Simulation summary

At the HSE level, the (001) surface of Al2SeO6 (Pnnm) (ending in half a plane of SeO2 over 2 O, from the bulk band edges) shows an IP of 9.39 eV.